Simulation summary

| Compound | Space group | Functional | Remark | ΔE_mix vs. Im-3m W and Im-3m Au [meV atom⁻¹] |
|---|---|---|---|---|
| WAu3 | Fm-3m | GGA-PBE | doubtful: the cell and its end members may not have kept one structure | 521.4 |
| W3Au5 | Im-3m | PET-OMat-S (machine-learned potential) | doubtful: the cell and its end members may not have kept one structure | 697.4 |
| W3Au | Fm-3m | PET-OMat-S (machine-learned potential) | doubtful: the cell and its end members may not have kept one structure | 528.7 |